Simulation summary

formula, space group, system, theory, remark, result
O vacancy with 2 N in place of 2 O beside it near the interface of amorphous La₂O₃ on amorphous SiO₂, -, distance from interface 1 into the amorphous La₂O₃: 1.8 Å, DFT-HSE06, one site in one model; involves a charge at which two N have bonded as N2 or its anion; the defect moves or rebonds away from this site; this method missed its lab check, "isotropic N-14 hyperfine coupling constant of the atom with the largest spin density, charge state +3 12.0 MHz"
reaction Si3H8* + Cl* → SiH3SiH2SiH2* + HCl* on Si-terminated IrSi(011) (axes b < a < c) precovered with 7.6 Cl per nm², -, supercell area of 1.57 nm², harmonic transition-state theory on optB88-vdW//rev-vdW-DF2, "the same calculation in rev-vdW-DF2 missed its lab check on clean surfaces' barriers; the layer rearranges into a higher form than its reference, and a lower one may exist; may be too fast, as any rise to the separated fragments isn't counted", "log10 of the forward rate constant in s⁻¹ at 200 °C, per site at unit coverages -5.5; log10 of the forward rate constant in s⁻¹ at 300 °C, per site at unit coverages -2.7; log10 of the forward rate constant in s⁻¹ at 400 °C, per site at unit coverages -0.7"
the reaction CH3OH* → CH2OH* + H* on Ru(0001) precovered with 5.9 Cl per nm², -, 1.02 nm² cell, optB88-vdW//rev-vdW-DF2, the same calculation in rev-vdW-DF2 missed its lab check on clean surfaces' barriers; any barrier to entering the layer is left out, transition-state energy relative to the gas-phase reactant -0.01 eV
a-InZnO (In:Zn = 1:2), -, "O atom (bonded to 1 In and 3 Zn at 1.90 to 2.14 Å), quenched, defect-free, sample ID 3", LAK on r2SCAN geometries, "such values missed their lab check; a learned potential made the glass; the sign means little, as η is near 1", ¹⁷O NMR quadrupolar coupling parameter C_Q 1.34 MHz
"TS2 for Si–N bond cleavage of Si(NH₂)₂(OH)–N(SiH₃)₂ by H₃PO₄/H₃O⁺ in water, a cluster model of Si₃N₄", -, "3 further explicit waters, etchant at 1 mol/L, its parts already together, associative path; at this point: H transfer", B3LYP-D4/C-PCM, -, interatomic distance r(Si-N) for the bond to the departing group 1.737 Å; magnitude of the unstable-mode frequency 214 cm^-1
β-Si₃N₄(0001) surface with 6.0 NH₂ and 6.0 NH groups per nm², -, "O atom (in a molecule with no bond to the surface; bonded to C and Si; one of 4 alike) of intact adsorbed Si(OEt)4, surface coverage 0.67 nm⁻²", HSE06 ΔSCF on r2SCAN+rVV10 geometries, not checked against measurements, O 1s binding energy shift vs. O bound to C and Si in gaseous Si(OEt)4 -0.52 eV
a-GaZnO (Ga:Zn = 1:1), -, "O atom (neighbours Ga at 1.93 Å (which has 4 O), Zn at 1.94 Å (4 O), Ga at 2.00 Å (3 O), Zn at 2.07 Å (4 O); 1.7 Å from the defect) at an O vacancy (charge 0; the missing O was bonded to 2 Ga and 1 Zn; nearest metals Ga at 1.4 Å, Zn at 1.8 Å, Ga at 2.0 Å, Zn at 3.1 Å and Zn at 3.2 Å), 1 eV smearing, energy calibration from the experimental ZnO peak position", r2SCAN with half a core hole, such values missed their lab check; a learned potential made the glass, "rising-edge energy at 0.25 Mb in the O K-edge absorption spectrum 532.41 eV; E_centroid (O K-edge XAS, 528–548 eV) 539.30 eV; position of the 1st of 4 absorption peaks at the O K edge 533.9 eV; O K-edge XAS peak position (peak 2 of 4) 536.5 eV; position of the 3rd of 4 oxygen K-edge X-ray absorption peaks 539.5 eV; location of the 4th of 4 maxima in the O K-edge absorption cross-section 541.8 eV"
Cl atom elimination from ZrCl₃(NiPr₂) upon gas-phase electron capture to leave the ZrCl₂(NiPr₂)⁻ anion, -, -, ωB97M-V//ωB97X-D3(BJ), not checked against measurements, thermodynamic threshold energy at 0 K 4.28 eV
"AlN(0001), with three F for every four top Al atoms", -, "C atom (bonded to 2 C and N) of intact adsorbed aniline, coverage 1.00 per nm²", PBEsol ΔSCF on r2SCAN+rVV10 geometries, "its lab check passed, but had no case like this; the slab has an unscreened polarization field; the slab's own field lowers the top's lines by roughly 0.55 eV against the substrate's; a bond of the surface opens", BE(C 1s) relative to E_vac of the surface prior to adsorption (single-line experimental calibration) 292.72 eV
hydroxyl-covered monoclinic ZrO₂(1̄11) with a bridging OH density of 4.5 × 10¹⁴ cm⁻², -, "Hf atom (bonded to 4 Br, and to 2 O of the surface) of intact adsorbed HfBr4, surface coverage 0.75 nm⁻²", HSE06 ΔSCF on r2SCAN+rVV10 geometries, "its lab check passed, but had no case like this; its calibration, in a metal, may not carry over; a bond of the surface opens; less sure for a transition metal in a compound", BE(Hf 4f7/2) relative to E_vac of the surface prior to adsorption (single-line experimental calibration) 21.60 eV
amorphous InGaZnO₄ quenched at 270 K/ps, -, hydroxyl's O at interstitial H (charge +1), LAK with a full core hole on r2SCAN geometries, such values missed their lab check; a learned potential made the glass; some sites include a lasting rearrangement of the glass, "O K-edge onset (σ = 0.25 Mb, 1 eV broadening, calibrated to expt. ZnO peak, avg. of 36 sites) 533.52 eV; O K-edge onset (σ = 0.25 Mb, 1 eV broadening, calibrated to expt. ZnO peak, min. of 36 sites) 532.76 eV; highest O K-edge XAS onset energy among 36 sites (at a cross section of 0.25 Mb, broadened by 1 eV, aligned to the experimental ZnO peak) 534.23 eV; 1σ dispersion in the onset position of the oxygen K absorption edge over 36 sites 0.41 eV; mean O K-edge onset energy of the 7 sites coordinated by 2 In and 1 Zn (at a cross section of 0.25 Mb, 1 eV broadening, aligned to the experimental ZnO peak) 533.20 eV; mean O K-edge onset energy of the 4 sites coordinated by 1 In and 1 Ga (at a cross section of 0.25 Mb, 1 eV broadening, aligned to the experimental ZnO peak) 533.62 eV"
O vacancy with added F near the interface of orthorhombic Hf₀.₅Zr₀.₅O₂(100) on amorphous SiO₂, -, "at a depth of 5.9 Å in orthorhombic Hf₀.₅Zr₀.₅O₂, measured from interface 1", DFT-HSE06, one site in one model; not checked against measurements, "binding energy Eb referenced to an isolated F atom, positive for a bound state, with the defect charge unchanged at +1 6.91 eV; binding energy Eb referenced to an isolated F atom, positive for a bound state, with the defect charge unchanged at 0 5.83 eV; binding energy (positive if bound) relative to a free F atom (Fermi level at the VBM of orthorhombic Hf0.5Zr0.5O2) 3.27 eV; binding energy (positive if bound) relative to a free F atom (Fermi level at mid-gap of orthorhombic Hf0.5Zr0.5O2) 6.06 eV; binding energy (positive if bound) relative to a free F atom (Fermi level at the CBM of orthorhombic Hf0.5Zr0.5O2) 4.89 eV"
alpha-Al₂O₃, R3̄c, "interstitial ruthenium (Ruᵢ), charge -1, spin 1/2, about C1 symmetry, nucleus: Ru with 4 O at 2.01 to 2.52 Å and 3 Al at 2.19 to 2.28 Å, part of the defect and with the most spin", DFT-HSE06, "transition-metal guests' couplings missed their lab check; this charge is never the stable one; the orbital term is left out, and may be large", A_iso(¹⁰¹Ru) -105 MHz; b(¹⁰¹Ru) [A∥ = a + 2b] 24.2 MHz
bare monoclinic HfO₂(001) substrate, -, "ordered monolayer of the thiol C6HF5S (R-SH → RS* + H*, R = pentafluorophenyl, H* on a surface anion), 2.53 × 10¹⁴ molecules/cm², 2 per cell", r2SCAN+rVV10 on rev-vdW-DF2 geometries, this kind of calculation missed its lab check; such changes were mostly too negative; the surface may rebuild to a lower form; includes a rearrangement of the surface, "work function shift ΔΦ on coating (vacuum-level step, excluding band bending) 0.60 eV"
bilayer of BiTeCl (Te-Bi-Cl from the bottom) sliding from AbC AcB to AbC BaC stacking, -, "stacking notation starts at the bottom, capitals mark anions", DFT (LDA), not checked against measurements, maximum interlayer shear stress for sliding out of AbC BaC stacking 405 MPa
amorphous Ga2O3, -, "Ga atom (bonded to 4 O; 3.36 Å from the defect) at interstitial H (charge -1; as a hydroxyl; nearest metals Ga at 2.4 Å, Ga at 2.6 Å, Ga at 3.0 Å, Ga at 3.4 Å and Ga at 3.4 Å)", HSE06 on r2SCAN geometries, such values missed their lab check; a learned potential made the glass; metals trap two of the electrons; includes a lasting rearrangement of the glass, ⁷¹Ga quadrupole coupling constant (C_Q) -11.0 MHz
W_Al at the Σ7 (321)[1̄11] STGB in CsCl-type NiAl, -, GB solute coverage = 3.26 atoms nm⁻², PBEsol + Landauer transport, the same calculation in r2SCAN missed its lab check on pure metals' clean boundaries; may not be converged, segregation-induced change in GB specific resistance 0.51 fΩ m²; area-normalized resistance 1.22 fΩ m²; mean reflection coefficient for electrons 56.2 %; G/A (Landauer) 0.4604 ×10¹⁵ S/m²
N3≡Ga• dangling bond near the SiO₂/Al₀.₂₅Ga₀.₇₅N polar-face interfaces, -, "0.6 Å into the Al0.25Ga0.75N from interface 1, the metal face, (0001), of Al0.25Ga0.75N against SiO2, total charge 0, reaction: Ga• + HCl → Ga-Cl + H", DFT-r2SCAN, one path at one site in one model; may include a change elsewhere in the stack; not checked against measurements, E(separated products) − E(separated reactants) 0.03 eV
Al₃Sc, Pm3̄m, "L12 structure, uniaxial-strain loading normal to (111) (transverse strains zero)", RPBE, -, true tensile stress σ at ε = 18% 13.4 GPa; true tensile stress σ at ε = 21% 13.5 GPa; true tensile stress σ at ε = 24% 13.4 GPa; true tensile stress σ at ε = 27% 13.3 GPa; true tensile stress σ at ε = 30% 13.2 GPa
VN, P6̄m2, "vanadium-site titanium (Ti_V), Δμi ≤ 0 and vacancy E_f ≥ 0 as the only bounds on the rich limits, no limits from other compounds", RPBE on r2SCAN geometries, not checked against measurements, "Ti impurity formation energy in the V-rich limit, referenced to bulk Ti -0.24 eV; Ti impurity formation energy in the N-rich limit, referenced to bulk Ti -2.19 eV"
V_O near the m-ZrO₂(001)/a-SiO₂ interface, -, "1.8 Å into the monoclinic ZrO2 from interface 2, at a site bonded to 3 Zr, Fermi level at the VBM of monoclinic ZrO2, against O2 molecules", HISS, one site in one model; not converged with the cell's size; not checked against measurements, defect formation energy E_f for q = +2 -2.75 eV
Sn-substituted perovskite SrHfO₃ (6 Sn on Hf sites per 8 formula units), -, "single quasirandom supercell, fully relaxed at zero pressure, P1̄ phase, pseudocubic lattice parameters a ≤ b ≤ c", PBEsol on r2SCAN+rVV10 geometries, not checked against measurements, "average strontium Born charge along a 2.50 e; average Sr Born charge Z* parallel to b 2.55 e; avg. Sr Born effective charge (BEC, cc component) 2.54 e; average tin Born charge along a 4.33 e; average Sn Born charge Z* parallel to b 4.33 e; avg. Sn Born effective charge (BEC, cc component) 4.32 e"
excess Ag atom in non-crystalline W₃₉Si₂₃N₃₈, -, "initially placed in the largest voids and relaxed, averaged over sites", DFT-r2SCAN, this method missed its lab check; a learned potential made the glass; some hops end in hardly any well; single hops understate the barrier to diffusion, lowest single-hop migration barrier 1.95 eV
Fe, Im3̄m, "interstitial boron (Bᵢ), FM order, B₂H₆/H₂ atmosphere with 1 bar of each gas, with compound formation suppressed", r2SCAN on rescaled RPBE geometries, the same calculation in RPBE missed its lab check on heats of solution; this functional tends to overestimate metals' moments, log10 of the equilibrium concentration of dissolved B in atoms per host atom at 100 °C -3.1